formula & space group & system & theory & remark & κL (⊥ c, 300 K) [W/(m K)] & phonon thermal conductivity parallel to the c-axis at room temperature [W/(m K)] \\
\hline
GaInZnO4 & R3m & P_{O}, ordered structure, O site coordinated by 3 Ga and 1 Zn, +1 charge state, P relaxed off-center, electron-phonon scattering neglected, defect concentration 1×10²⁰ cm⁻³ & PBEsol (partly with r2SCAN force constants) + T-matrix and Boltzmann transport & the same calculation in r2SCAN missed its lab check on dopants that give free carriers; the defect's scattering is probably a little low; the real, disordered material conducts heat much less well & 18.7 & 15.3 \\